compound & space group & system & method & E_form [eV] \\
\hline
V5Cr & P63/mmc & neutral missing vanadium atom (Va_V) (16-fold site), 36-atom simulation cell, V-rich chemical potentials & PET-MAD-S 1.6 (machine-learned potential) & 4.62 \\